Simulation summary

| Crystal | System | Theory | Remark | Result |
|---|---|---|---|---|
| Si on Ga's site with added H near the interface of Si3N4 on the polar faces of Al0.25Ga0.75N | 3.2 Å into the Al0.25Ga0.75N from interface 1, the metal face, (0001), of Al0.25Ga0.75N against Si3N4 | HSE06 | one site in one model; the passivant doesn't stay bonded at the defect; its depth differs with its charge; this method missed its lab check | Fermi contact coupling of 69Ga at the atom carrying the most spin, charge state +1 2611.0 MHz |
| V_As near the In0.5Ga0.5P/GaAs(001) interface, with the In0.5Ga0.5P pseudomorphic | 2.1 Å into the GaAs from interface 1, at a site bonded to 4 Ga | HSE06 | one site in one model; this method missed its lab check | Fermi contact coupling of 69Ga at the atom carrying the most spin, charge state +2 231.8 MHz |